compound	system	theory	remark	result
amorphous Ga-Zn oxide (Ga:Zn = 1:5)	Zn atom (bonded to 4 O; 2.12 Å from the defect) at an O vacancy (charge +2; the missing O was bonded to 4 Zn; nearest metals Zn at 2.1 Å, Zn at 2.4 Å, Zn at 2.5 Å, Zn at 2.5 Å and Zn at 3.0 Å)	r²SCAN	not checked against measurements; a learned potential made the glass; without the cell's charged background, about 0.2 eV higher per unit of positive charge; with the core hole its sign may differ	initial-state Zn 1s binding-energy shift (relative to its element's mean in the defect-free film) 0.27 eV; initial-state Zn 1s binding-energy shift (relative to the same atom without the defect) 0.30 eV
amorphous indium zinc oxide with an atomic In:Zn ratio of 1:2	Zn atom (bonded to 4 O; 2.36 Å from the defect) at an O vacancy holding one H (charge -1; as H on metal; the missing O was bonded to 2 In and 2 Zn; nearest metals Zn at 1.9 Å, In at 2.1 Å, Zn at 2.4 Å, In at 2.5 Å and Zn at 2.9 Å)	r²SCAN	not checked against measurements; a learned potential made the glass; it may ionize in a larger cell; metals trap two of the electrons, and in HSE06 such forms are almost never as stable as charge +1; includes a lasting rearrangement of the glass; without the cell's charged background, about 0.2 eV higher per unit of positive charge; with the core hole its sign may differ	initial-state Zn 1s binding-energy shift (relative to its element's mean in the defect-free film) -0.01 eV; initial-state Zn 1s binding-energy shift (relative to the same atom without the defect) 0.20 eV
amorphous In-Zn oxide (In:Zn = 1:3)	Zn atom (bonded to 4 O; 2.44 Å from the defect) (the lower in shift of 2 such) at an O vacancy holding two H (charge +2; as one H on metal and a hydroxyl; the missing O was bonded to 3 In and 1 Zn; nearest metals Zn at 1.7 Å, In at 2.0 Å, In at 2.6 Å, In at 3.0 Å and In at 3.6 Å)	r²SCAN	not checked against measurements; a learned potential made the glass; without the cell's charged background, about 0.2 eV higher per unit of positive charge; with the core hole its sign may differ	initial-state Zn 1s binding-energy shift (relative to its element's mean in the defect-free film) 0.26 eV; initial-state Zn 1s binding-energy shift (relative to the same atom without the defect) 0.39 eV
amorphous gallium zinc oxide with an atomic Ga:Zn ratio of 5:1	Zn atom (bonded to 4 O and 1 H; to 5 O without the defect; 2.02 Å from the defect) at interstitial H (charge -1; as H on metal; nearest metals Ga at 1.5 Å, Zn at 2.0 Å, Ga at 3.0 Å, Ga at 3.3 Å and Ga at 3.3 Å)	r²SCAN	not checked against measurements; a learned potential made the glass; usually not the lowest form at this charge; includes a lasting rearrangement of the glass; without the cell's charged background, about 0.2 eV higher per unit of positive charge; with the core hole its sign may differ	initial-state Zn 1s binding-energy shift (relative to its element's mean in the defect-free film) -0.09 eV; initial-state Zn 1s binding-energy shift (relative to the same atom without the defect) 0.00 eV
amorphous indium zinc oxide with an atomic In:Zn ratio of 1:5	Zn atom (bonded to 4 O; to 5 O without the defect; 3.32 Å from the defect) at an O vacancy holding two H (charge 0; as two H on metals; the missing O was bonded to 2 In and 2 Zn; nearest metals Zn at 1.9 Å, In at 2.2 Å, In at 2.5 Å, Zn at 2.7 Å and Zn at 3.6 Å)	r²SCAN	not checked against measurements; a learned potential made the glass; with the core hole its sign may differ	initial-state Zn 1s binding-energy shift (relative to its element's mean in the defect-free film) 0.55 eV; initial-state Zn 1s binding-energy shift (relative to the same atom without the defect) 0.27 eV
amorphous gallium zinc oxide with an atomic Ga:Zn ratio of 2:1	Zn atom (bonded to 4 O; 2.46 Å from the defect) at an O vacancy holding two H (charge +2; as one H on metal and a hydroxyl; the missing O was bonded to 2 Ga and 2 Zn; nearest metals Ga at 1.7 Å, Ga at 2.3 Å, Zn at 2.4 Å, Zn at 2.5 Å and Ga at 3.5 Å)	r²SCAN	not checked against measurements; a learned potential made the glass; without the cell's charged background, about 0.2 eV higher per unit of positive charge; with the core hole its sign may differ	initial-state Zn 1s binding-energy shift (relative to its element's mean in the defect-free film) 0.36 eV; initial-state Zn 1s binding-energy shift (relative to the same atom without the defect) 0.62 eV
amorphous gallium zinc oxide with an atomic Ga:Zn ratio of 1:2	Zn atom (bonded to 3 O; to 4 O without the defect; 1.45 Å from the defect) at an O vacancy (charge 0; the missing O was bonded to 4 Zn; nearest metals Zn at 1.4 Å, Zn at 1.4 Å, Zn at 1.7 Å, Zn at 3.1 Å and Zn at 3.4 Å)	r²SCAN	not checked against measurements; a learned potential made the glass; with the core hole its sign may differ	initial-state Zn 1s binding-energy shift (relative to its element's mean in the defect-free film) 0.56 eV; initial-state Zn 1s binding-energy shift (relative to the same atom without the defect) 0.50 eV
In-Ga-Zn oxide (amorphous, 1:3:6 metal atomic ratio)	Zn atom (bonded to 4 O; 3.18 Å from the defect) at interstitial H (charge -1; as a hydroxyl; nearest metals Zn at 2.5 Å, Ga at 2.5 Å, Zn at 2.5 Å, Ga at 2.7 Å and Zn at 3.0 Å)	r²SCAN	not checked against measurements; a learned potential made the glass; metals trap two of the electrons, and in HSE06 such forms are almost never as stable as charge +1; includes a lasting rearrangement of the glass; without the cell's charged background, about 0.2 eV higher per unit of positive charge; with the core hole its sign may differ	initial-state Zn 1s binding-energy shift (relative to its element's mean in the defect-free film) 0.18 eV; initial-state Zn 1s binding-energy shift (relative to the same atom without the defect) 0.04 eV
In-Ga-Zn oxide (amorphous, 1:1:2 metal atomic ratio)	Zn atom (bonded to 4 O; 2.82 Å from the defect) at an O vacancy (charge 0; the missing O was bonded to 1 In and 2 Zn; nearest metals Zn at 1.6 Å, Zn at 1.6 Å, In at 2.1 Å, Zn at 2.8 Å and In at 3.0 Å)	r²SCAN	not checked against measurements; a learned potential made the glass; with the core hole its sign may differ	initial-state Zn 1s binding-energy shift (relative to its element's mean in the defect-free film) 0.04 eV; initial-state Zn 1s binding-energy shift (relative to the same atom without the defect) 0.06 eV
In-Ga-Zn oxide (amorphous, 2:1:3 metal atomic ratio)	Zn atom (bonded to 4 O; 2.45 Å from the defect) at interstitial H (charge +1; as a hydroxyl; nearest metals Zn at 2.4 Å, In at 2.7 Å, In at 2.7 Å, Zn at 2.9 Å and Zn at 3.0 Å)	r²SCAN	not checked against measurements; a learned potential made the glass; without the cell's charged background, about 0.2 eV higher per unit of positive charge; with the core hole its sign may differ	initial-state Zn 1s binding-energy shift (relative to its element's mean in the defect-free film) -0.10 eV; initial-state Zn 1s binding-energy shift (relative to the same atom without the defect) 0.20 eV
amorphous gallium zinc oxide with an atomic Ga:Zn ratio of 1:1	Zn atom (bonded to 4 O; 3.97 Å from the defect) at an O vacancy holding one H (charge +1; as H on metal; the missing O was bonded to 2 Ga and 1 Zn; nearest metals Ga at 1.5 Å, Ga at 2.1 Å, Zn at 2.3 Å, Ga at 3.3 Å and Ga at 3.4 Å)	r²SCAN	not checked against measurements; a learned potential made the glass; without the cell's charged background, about 0.2 eV higher per unit of positive charge; with the core hole its sign may differ	initial-state Zn 1s binding-energy shift (relative to its element's mean in the defect-free film) -0.46 eV; initial-state Zn 1s binding-energy shift (relative to the same atom without the defect) -0.04 eV
In-Ga-Zn oxide (amorphous, 5:1:3 metal atomic ratio)	Zn atom (bonded to 4 O; 3.43 Å from the defect) at an O vacancy holding two H (charge 0; as two H on metals; the missing O was bonded to 2 In, 1 Ga and 1 Zn; nearest metals Zn at 2.1 Å, Ga at 2.1 Å, In at 2.2 Å, In at 2.3 Å and In at 3.4 Å)	r²SCAN	not checked against measurements; a learned potential made the glass; with the core hole its sign may differ	initial-state Zn 1s binding-energy shift (relative to its element's mean in the defect-free film) 0.05 eV; initial-state Zn 1s binding-energy shift (relative to the same atom without the defect) 0.11 eV
In-Ga-Zn oxide (amorphous, 1:4:1 metal atomic ratio)	Zn atom (neighbours O at 1.89, 1.89, 1.97 and 2.09 Å; nearest metal Zn at 2.74 Å), pristine structure from quench run 8	r²SCAN	not checked against measurements; a learned potential made the glass	initial-state Zn 1s binding-energy shift (relative to its element's mean in the defect-free film) -0.23 eV